Crystal & Space group & Functional & Result \\
\hline
ordered In$_{0.625}$Ga$_{0.375}$As & R3m, #160 & r2SCAN & mean atomic volume 26.3 Å^3/atom \\
Ni$_{2}$DyO$_{6}$ & P-31m & PBEsol+U & calculated VBM–CBM gap 0.26 eV \\
CaLaPd & Cmcm, #63 & PBEsol & calculated VBM–CBM gap 0.00 eV \\
Pb$_4$CdSTe$_4$ & R-3m, #166 & MACE-MPA-0 (machine-learned potential) & mean atomic volume 32.3 Å^3/atom \\